Computed values

Formula; Symmetry; Method; Formation enthalpy [eV per atom]
Sn3Au2Ni2; Amm2; HSE06 hybrid DFT; 0.0